Crystal  Case  Functional  Shortest adsorbate–surface C–Ag distance [Å]  Largest change in C-O bond length on adsorption [Å]
CO adsorbed on the clean Ag(111) surface  adsorbed as the whole molecule, 0.87 per square nanometre  r2SCAN+rVV10  2.13  0.006